Calculated properties

We ran DFT-HSE06 on a rhodium atom occupying an aluminum lattice site in B3 aluminum phosphide and found that its shortest Rh–P bond length, q = +2 is 2.28 angstrom, its off-center distance of the Rh dopant, charge state +2 is 0.06 angstrom, its shortest Rh–P bond length, q = 0 is 2.29 angstrom and its off-center distance of the Rh dopant, charge state 0 is 0.25 angstrom.